First-principles data

SevenNet-l3i5 (machine-learned potential) gives a Mn-on-Cr substitution in B₂CrTa₂ (#127) (1 in 6) a substitution energy of 0.14 eV.
r2SCAN+D3(BJ)-ATM predicts that a Zr-on-Lu substitution in CuLuO₂ (#166) (1 in 7) has a substitution energy of 1.99 eV.